Calculated properties

1. monoclinic ZrTi2Ni2Pd2As4 (Pm): DFT (r2SCAN) ΔEf -0.78 eV atom⁻¹
2. orthorhombic BaAlSi (Pnma): DFT (r2SCAN) ΔEf -0.44 eV atom⁻¹